GeNi₃PtSi₃ (space group Pm, No. 6), +1.5% biaxial strain in the (001) plane by WC => DOS near E_F (about ±0.2 eV) 0.268 states/eV per atom
CoCuNi₂ (space group C2/m, No. 12), +2% biaxial strain in the (001) plane, other dimensions held by DFT-PBE => DOS near E_F (about ±0.2 eV) 1.074 states/eV per atom, ⟨v_F⟩ 2.618 10⁵ m/s, spin polarization ratio near the Fermi energy -67.34 %, maximum local spin moment 1.740 μB